| compound | symmetry | theory | theoretical band-gap energy [eV] |
|---|---|---|---|
| hexagonal U2Ga3Al | P63/mmc | r2SCAN | 0.0 |